Calculated properties

unmodified cobalt (0001), ordered monolayer of the thiol C18H38S (R-SH → RS* + ½ H2, R = octadecyl); optB88-vdW on rev-vdW-DF2 geometries (remark: not checked against measurements; a small difference, which magnifies errors); reaction energy per added molecule (on going from 3.81 to 4.76 per nm², negative if favourable): -3.8 eV; reaction energy per added molecule (on going from 4.76 to 5.44 per nm², negative if favourable): -3.9 eV